Simulation summary

DFT (r2SCAN) predicts that Hf4NbIn3 [P4/mmm] has a bare Drude plasma energy of 3.57 eV, a lowest bare plasma energy over all polarisations of 1.23 eV, a lowest bulk plasmon energy of 14.87 eV, an α_s (opaque sample) of 42 %, a fraction of daylight transmitted by a 10-nm-thick film of 20 % and a hyperbolic bandwidth of 0.07 eV.
r2SCAN+rVV10 predicts that Ba2Pd3AuBi4 [P-4m2] has a bare Drude plasma energy of 3.94 eV, a lowest bare plasma energy over all polarisations of 2.76 eV, a lowest bulk plasmon energy of 10.88 eV, a plasmonic FOM (−Re ε/Im ε) at 633 nm of 0.18, an α_s (opaque sample) of 43 % and a fraction of daylight transmitted by a 10-nm-thick film of 40 %.
DFT (r2SCAN) predicts that Cu7S4 [Pnma] has a bare Drude plasma energy of 1.84 eV, a lowest bare plasma energy over all polarisations of 1.09 eV, a lowest bulk plasmon energy of 18.72 eV, an α_s (opaque sample) of 71 %, a fraction of daylight transmitted by a 10-nm-thick film of 58 % and a hyperbolic bandwidth of 0.00 eV.
DFT (r2SCAN) gives V3Ru [Immm] a bare Drude plasma energy of 5.63 eV, a lowest bare plasma energy over all polarisations of 5.33 eV, a lowest bulk plasmon energy of 10.54 eV, an α_s (opaque sample) of 36 %, a fraction of daylight transmitted by a 10-nm-thick film of 13 % and a hyperbolic bandwidth of 0.00 eV.
r2SCAN+rVV10 gives SrBi3 [Pm-3m] a bare Drude plasma energy of 6.68 eV, a lowest bulk plasmon energy of 12.62 eV, a plasmonic FOM (−Re ε/Im ε) at 633 nm of 1.2, an α_s (opaque sample) of 23 %, a fraction of daylight transmitted by a 10-nm-thick film of 23 % and an average interband ε₂ between 800 and 2500 nm of 46.
DFT (r2SCAN) gives Y4TiIr5 [P4/mmm] a bare Drude plasma energy of 3.70 eV, a lowest bare plasma energy over all polarisations of 3.09 eV, a lowest bulk plasmon energy of 11.76 eV, a plasmonic FOM (−Re ε/Im ε) at 633 nm of 0.28, an α_s (opaque sample) of 39 % and a fraction of daylight transmitted by a 10-nm-thick film of 32 %.
DFT (r2SCAN) predicts that Sc3RhPt2 [Cmmm] has a bare Drude plasma energy of 6.33 eV, a lowest bare plasma energy over all polarisations of 6.21 eV, a lowest bulk plasmon energy of 11.54 eV, a plasmonic FOM (−Re ε/Im ε) at 633 nm of 0.91, an α_s (opaque sample) of 36 % and a fraction of daylight transmitted by a 10-nm-thick film of 56 %.
DFT (r2SCAN) gives Yb2CdPb [Fm-3m] a bare Drude plasma energy of 3.33 eV, a lowest bulk plasmon energy of 9.41 eV, a plasmonic FOM (−Re ε/Im ε) at 633 nm of 0.24, an α_s (opaque sample) of 38 %, a fraction of daylight transmitted by a 10-nm-thick film of 24 % and an average interband ε₂ between 800 and 2500 nm of 40.